First-principles data

Crystal & Symmetry & System & Theory & Result \\
\hline
SrPt$_2$AuO$_6$ & Cmmm & spin-orbit: if heavy & Ziman's formula (on r2SCAN's electron-phonon coupling, with PBEsol's spin-orbit correction) & phonon-limited TCR at 300 K (r2SCAN, including any SOC correction) 0.425 % per K \\
Sr3HgHf2Zr2O12 & R-3 & - & r2SCAN & density 7.28 g/cm³; decomposition energy ΔE$_d$ (compound minus competing phases) 45 meV/atom; cohesive energy 6.48 eV atom⁻¹ \\
MgIn$_2$SnO$_6$ & R3 & temperature: 300, bands: hse06, carriers: electrons, doping: 19 & phonons at Γ and the response to a field (r2SCAN) & static dielectric constant used in AMSET 11.3; effective polar optical phonon energy ħω_po 69 meV \\
Na2AgAl4Ge2 & I4/mmm & - & r2SCAN & E$_f$ -0.2 eV atom⁻¹ \\
MgBe$_2$Sc$_2$Ti$_2$O$_{10}$ & P2$_1$/c & - & r2SCAN & density 3.76 g/cm³; decomposition energy ΔE$_d$ (compound minus competing phases) 6 meV/atom; cohesive energy 6.62 eV atom⁻¹ \\
Mg$_2$HgAs$_2$(112) slab & I4$_1$/acd & - & r2SCAN & surface energy 0.4 J m-2 \\
Tl$_2$ZnSiTe$_4$ & I-42m & temperature: 300 & Boltzmann equation in r2SCAN & average relative linewidth ⟨Γ/ω⟩ at 300 K from the r2SCAN phonon Boltzmann equation 21.60 % \\
MgNi$_3$B$_2$ & P6$_2$22 & - & PBEsol & ρ$_{ph}$(300 K) along the most conductive axis 25.42 micro-ohm cm; ratio of the largest to the smallest principal resistivity 1.89; phonon contribution to the electrical resistivity at 77 K (Ziman formula) 3.64 micro-ohm cm; temperature coefficient of the phonon-limited resistivity at 300 K 0.435 % per K; electron momentum relaxation time at 300 K (Drude model) 44.8 fs; Drude plasma frequency ω$_p$ from PBEsol 1.72 eV \\
AlSi2As & R3m & - & r2SCAN & atomic volume 21 Å³/atom \\
Zr2Ru3Sb2 & R3m & - & r2SCAN & magnetization M 0.0 Bohr magnetons per atom \\
Zn2GaO2N & Cmc21 & (190) surface & r2SCAN & surface energy 1.4 J m-2 \\
Zn$_2$Ni$_3$O$_8$ & C2/m & - & Boltzmann equation in r2SCAN+U & off-diagonal share of the phonon thermal conductivity at 300 K in an r2SCAN+U BTE calculation 1.75 %; maximum-to-minimum directional phonon thermal conductivity ratio at 300 K from r²SCAN+U 1.7; r2SCAN+U phonon thermal conductivity at 300 K in the direction of poorest heat conduction 12.72 W/m-K; r2SCAN+U average phonon linewidth-to-frequency ratio at 300 K 1.1 %; average lattice thermal conductivity at 300 K from the Boltzmann transport equation with r2SCAN+U 17.47 W/m-K \\
osarsite (OsAsS) & - & - & r2SCAN+rVV10 & E$_f$ -0.5 eV atom⁻¹ \\
La$_7$Ti$_8$O$_{24}$ & R32 & - & r2SCAN & density 5.98 g/cm³; decomposition energy ΔE$_d$ (compound minus competing phases) 2 meV/atom; cohesive energy 6.97 eV atom⁻¹; N(E$_F$) 0.23 per eV per atom \\
Y$_4$BiSe$_3$ & Pm-3m & - & r2SCAN+rVV10 & magnetization M 0.0 Bohr magnetons per atom \\
LaThAsO$_2$ & P3m1 & temperature: 300 & Boltzmann equation in PET-MAD, on a structure that the potential relaxed and DFT didn't & off-diagonal share of the lattice thermal conductivity at 300 K in an MLIP-based BTE calculation 1.26 %; τ$_{4ph}$⁻¹/τ$_{tot}$⁻¹ for heat-carrying phonons at T = 300 K (machine-learned potential, Boltzmann equation) 4.7 %; MFP below which phonons contribute 50% of κ$_{lat}$ at 300 K (ML potential, BTE) 41.5 nm; MLIP lattice thermal conductivity in the a direction at 300 K from the phonon BTE 6.52 W/m-K; MLIP-based phonon thermal conductivity in the b direction at 300 K from Boltzmann transport theory 6.52 W/m-K; lattice thermal conductivity along the c axis at 300 K (BTE, MLIP) 6.32 W/m-K \\